First-principles data

With WC, we obtain for cobalt aluminum silicide (Co$_{2}$AlSi$_{2}$) in P-3m1, #164 a density of states within about 0.4 eV of the Fermi level of 0.330 states/eV per atom.
With TM, we obtain for a neutral Sr self-interstitial in Sr-Ag-Ga compound SrAg$_{3}$Ga$_{2}$ in P6/mmm, #191 (supercell of 36 atoms) a density of states within about 0.4 eV of the Fermi level of 0.443 states/eV per atom.
Calculations on the Ti-Ru-Ir-Al compound Ti$_{2}$Ru$_{3}$Ir$_{3}$Al$_{4}$ in Imm2, #44 with r²SCAN+rVV10 yield a density of states within about 0.4 eV of the Fermi level of 0.246 states/eV per atom.
With DFT (r2SCAN), we obtain for the Mn-Co-Ga compound Mn$_{2}$Co$_{3}$Ga in P-3m1, #164 a density of states within about 0.4 eV of the Fermi level of 0.802 states/eV per atom, a spin polarisation near the Fermi level of 24.65 % and a largest spin moment on one atom of 3.087 μB.
With DFT-LDA, we obtain for Zn incorporated on the In sublattice in indium cobalt fluoride (InCoF$_{6}$) in R-3, #148 (1 in every 4 substituted) a density of states within about 0.4 eV of the Fermi level of 0.683 states/eV per atom, a spin polarisation near the Fermi level of -46.10 %, a net spin moment of the cell of 15.14 μB and a largest spin moment on one atom of 3.042 μB.
Calculations on a neutral Se-on-Co antisite in manganese cobalt selenide (MnCo$_{3}$Se$_{4}$) in P-43m, #215 (supercell of 32 atoms) with DFT (r2SCAN) yield a density of states within about 0.4 eV of the Fermi level of 0.600 states/eV per atom, a spin polarisation near the Fermi level of 0.62 %, a net spin moment of the cell of 45.55 μB and a largest spin moment on one atom of 4.126 μB.
With r²SCAN+SOC, we obtain for the Pd-Ag compound Pd$_{5}$Ag$_{2}$ in C2/c, #15 a density of states within about 0.4 eV of the Fermi level of 1.223 states/eV per atom.
Calculations on P incorporated on the O sublattice in lutetium tin oxide (Lu$_{5}$Sn$_{3}$O) in Fmmm, #69 (1 in every 4 substituted) with DFT (PBEsol) yield a density of states within about 0.4 eV of the Fermi level of 0.622 states/eV per atom.
Calculations on tantalum platinum silicide (TaPtSi) in Pnma, #62 with optPBE-vdW yield a density of states within about 0.4 eV of the Fermi level of 0.517 states/eV per atom.
Calculations on Mn incorporated on the Fe sublattice in W-Fe-Ni compound WFe$_{2}$Ni in P4/mmm, #123 (1 in every 16 substituted) with r²SCAN+rVV10 yield a density of states within about 0.4 eV of the Fermi level of 0.615 states/eV per atom, a spin polarisation near the Fermi level of -15.13 %, a net spin moment of the cell of 16.93 μB and a largest spin moment on one atom of 2.083 μB.
With DFT (r2SCAN), we obtain for a neutral Ni-on-Ru antisite (site 2 of 3) in Nb2Ru3Ni3Al4 in P1 (36-atom cell) a density of states within about 0.4 eV of the Fermi level of 0.546 states/eV per atom.
Calculations on Ti substituting for V (site 1 of 2) in TaV3Mo4 in Pmmm (1 in 12) with HISS yield a density of states within about 0.4 eV of the Fermi level of 0.719 states/eV per atom.